r2SCAN run on SrIn2N2 (P6_3/mmc, no. 194) finished: hole effective mass in the ab plane = 2.5 m0, effective mass of holes in the c direction = 0.14 m0
r2SCAN+rVV10 run on FrNpSe3 (Pm-3m, no. 221) finished: DOS at the Fermi level (SOC included) = 0.52 per eV per atom
r2SCAN+rVV10 shifted to the HSE06 gap run on Y2GeAt2 (R-3m, no. 166) finished: n∞ = 3.28, high-frequency dielectric constant = 10.8, optical constant n at 589 nm = 2.75, long-wavelength birefringence = 0.588, 589 nm birefringence = 0.804, direct-transition absorption onset at α = 1 × 10⁴ cm⁻¹ = 1.05 eV
r2SCAN run on MnFe3 (P4/mmm, no. 123) finished: dNN(Fe–Fe) = 2.48 Å, nearest-neighbour Mn–Fe distance = 2.54 Å
r2SCAN run on Tl3DyAs2O6 (P-3m1) finished: effective mass of electrons in the (001) plane = 2.3 m0, electron mass parallel to the c-axis = 3.5 m0
r2SCAN run on Li2VPN4 (I-4) finished: number of electrons in occupied 3d states per V atom = 3.2, centre of gravity of the occupied V 3d states with respect to the top of the valence band = -3.00 eV, number of electrons in occupied 3p states per P atom = 1.1, centre of gravity of the occupied P 3p states with respect to the top of the valence band = -4.93 eV, number of electrons in occupied 2p states per N atom = 4.3, centre of gravity of the occupied N 2p states with respect to the top of the valence band = -2.51 eV
r2SCAN run on Ba2Al2Ge2P (C2/m, no. 12) finished: density of states at the Fermi level = 0.55 per eV per atom
r2SCAN run on Mg3Fe2Ga (Fd-3m, no. 227) finished: number of electrons in occupied 3d states per Fe atom = 6.8, centre of gravity of the occupied Fe 3d states with respect to the Fermi energy = -2.70 eV, number of electrons in occupied 4s states per Ga atom = 1.5, centre of gravity of the occupied Ga 4s states with respect to the Fermi energy = -7.12 eV, number of electrons in occupied 4p states per Ga atom = 3.3, centre of gravity of the occupied Ga 4p states with respect to the Fermi energy = -3.32 eV